Computed values

[PBEsol on HSE06 geometries] 4H-silicon carbide (P63mc, no. 186), F_C-Mg_Si pair, 4H polytype, charge 0, spin 1/2, on the hexagonal site of C and the quasi-cubic site of Si, about C1 symmetry, nucleus: C with 4 Si at 1.85 to 1.90 Å, 1.85 Å from the atom with the most spin (remark: this charge is never the stable one): isotropic ¹³C hyperfine coupling a = 7.15 MHz, axial ¹³C hyperfine coupling b (A∥ = a + 2b) = 4.51 MHz, net spin on the atom (in its Voronoi cell) = 0.048 electrons